{"compound": "aurous sulfide (Au2S)", "space_group": "Pn-3m, No. 224", "method": "HSE06+D3", "heat of formation [eV/atom]": 0.03}
{"compound": "RbSc2I2F5", "space_group": "I4/mmm", "method": "r²SCAN+rVV10", "density [g/cm³]": 4.01, "E_coh per atom [eV/atom]": 4.92}
{"compound": "Na2CuCoF6", "space_group": "P-1, No. 2", "method": "PBE0", "PBE0 band gap [eV]": 4.22}
{"compound": "SrHg", "space_group": "Pm-3m", "method": "DFT (PBE)", "heat of formation [eV/atom]": -0.55}
{"compound": "Ti2AlB6", "space_group": "P6/mmm, No. 191", "method": "r2SCAN meta-GGA", "heat of formation [eV/atom]": -0.72}
{"compound": "Si5As3H", "space_group": "C2/m", "method": "r²SCAN+rVV10", "heat of formation [eV/atom]": -0.05}
{"compound": "SrBeP4O12", "space_group": "C2, No. 5", "method": "HSE06 hybrid DFT", "theoretical min. direct gap [eV]": 7.18, "density [g/cm³]": 2.57, "energy above the convex hull of competing phases [meV atom⁻¹]": 46}
{"compound": "Mn3As2", "space_group": "Pmc21, No. 26", "method": "r2SCAN meta-GGA", "heat of formation [eV/atom]": -0.41}
{"compound": "KCdP", "space_group": "P63/mmc", "method": "HSEsol", "heat of formation [eV/atom]": -0.40}
{"compound": "PuTc2O7", "space_group": "Cmc21, No. 36", "method": "r2SCAN meta-GGA", "heat of formation [eV/atom]": -2.02}
{"compound": "2-MnP4", "space_group": "P-1", "method": "r2SCAN meta-GGA", "density [g/cm³]": 4.10, "energy above the convex hull of competing phases [meV atom⁻¹]": -72, "E_coh per atom [eV/atom]": 3.70, "measured": "density = 4.065 g/cm³ (triclinic 2-layer (2L), 298 K, X-ray density)"}
{"compound": "ZrRe4B4", "space_group": "P42/n, No. 86", "method": "r2SCAN meta-GGA", "net magnetic moment μ [μ_B/atom]": 0.00}
{"compound": "RbAgPSe3", "space_group": "C2/m, No. 12", "method": "r²SCAN+rVV10", "heat of formation [eV/atom]": -0.56}
{"compound": "KIrCl4F2", "space_group": "C2/c, No. 15", "method": "r2SCAN meta-GGA", "theoretical min. direct gap [eV]": 0.35}
{"compound": "Sm2CoGa3", "space_group": "Pmm2, No. 25", "method": "r2SCAN meta-GGA", "volume per atom [Å^3/atom]": 20.4}
{"compound": "Al2TeS2", "space_group": "I41md", "method": "HSEsol", "heat of formation [eV/atom]": -1.01}
{"compound": "NiTcO3", "space_group": "R-3, No. 148", "method": "r²SCAN+rVV10", "heat of formation [eV/atom]": -1.49}
{"compound": "Mn4PdAu", "space_group": "P4/mmm, No. 123", "method": "r2SCAN meta-GGA", "density [g/cm³]": 9.51, "E_coh per atom [eV/atom]": 3.74, "N(E_F) [per eV per atom]": 0.584}
{"compound": "LuNbCS", "space_group": "R3m", "method": "DFT (PBE)", "bulk modulus K [GPa]": 160}
{"compound": "BaSrAg2P2", "space_group": "Pmma, No. 51", "method": "HSEsol", "heat of formation [eV/atom]": -0.85}
{"compound": "ThHfPt2", "space_group": "P21/m, No. 11", "system": "spin polarisation off", "method": "r2SCAN meta-GGA", "density [g/cm³]": 15.44, "E_coh per atom [eV/atom]": 7.16, "N(E_F) [per eV per atom]": 0.55}
{"compound": "LiNiAlSi", "space_group": "F-43m, No. 216", "method": "DFT (PBE)", "volume per atom [Å^3/atom]": 12.1}
{"compound": "manganese(II) sulfate (MnSO4)", "space_group": "P-1, No. 2", "method": "r²SCAN+U", "net magnetic moment μ [μ_B/atom]": 0.00}
{"compound": "Li2Lu3P4", "space_group": "R-3m, No. 166", "method": "r²SCAN+rVV10", "net magnetic moment μ [μ_B/atom]": 0.00}